Formula	Symmetry	Functional	Result
Ni$_3$Fe$_2$(SeO$_3$)$_6$·2H$_2$O	P$\bar{1}$	r2SCAN+U+rVV10	energy of exfoliation 38.7 meV/Å²
F$_{12}$MnSb$_2$	P$\bar{1}$	r2SCAN+rVV10	energy of exfoliation 18.0 meV/Å²
Ca$_4$Cl$_2$Se$_3$	R$\bar{3}$m	r2SCAN+rVV10	energy of exfoliation 12.9 meV/Å²
ClCoSc	P$\bar{3}$m1	r2SCAN+rVV10	energy of exfoliation 14.6 meV/Å²; isolated-layer ionization energy IE (work function if metallic) 4.54 eV; total magnetic moment per area of an isolated single layer 18.1 μB per nm²; calculated band gap increase from bulk to freestanding monolayer 0.00 eV; vacuum potential step across an isolated monolayer 0.00 eV